At the RPBE level, one Ru adatom on the Co(0001) surface biaxially compressed by 1.5% shows a distance to the nearest Co atom (at the easiest hop's saddle) of 2.31 Å, a height above the clean surface's outermost atom (at the easiest hop's saddle) of 1.85 Å, a Bader charge (at the easiest hop's saddle) of -0.10 e and a magnitude of its Hirshfeld spin moment (at the easiest hop's saddle) of 2.10 μB.